Simulation summary

Crystal, System, Functional, Formation energy with Fermi level in mid gap [eV]
3R-MoSeS, "S vacancy (VS), at the chemical potential limit most favorable to the defect", r²SCAN+rVV10 with HSE06 band edges, 1.78